Computed values

HSE06 predicts that an O vacancy with added N near the interface of amorphous HfO2 on amorphous In3GaZn2O8 (0.5 Å into the amorphous In3GaZn2O8 from interface 2) (remark: one site in one model; the glass itself may hold the carrier; includes a wider rearrangement of the stack; this method missed its lab check) has an ε(+4/+1) − E_VBM, a-In₃GaZn₂O₈ of 1.39 eV.
r2SCAN predicts that V_O with added N near the a-Al₂O₃/a-In₃GaZn₂O₈ interface (0.4 Å into the amorphous Al2O3 from interface 2) (remark: one site in one model; a metastable level in HSE06; the defect moves or rebonds away from this site; includes a wider rearrangement of the stack; the same calculation in HSE06 missed its lab check) has an ε(+4/+3) − E_VBM, a-In₃GaZn₂O₈ of 1.01 eV and an ε(+3/+2) − E_VBM, a-In₃GaZn₂O₈ of 0.31 eV.